Computed values

When Ba6SbP3 (No. 11) is calculated with r²SCAN+rVV10, the shear modulus is 12 GPa and the Young's modulus is 32 GPa.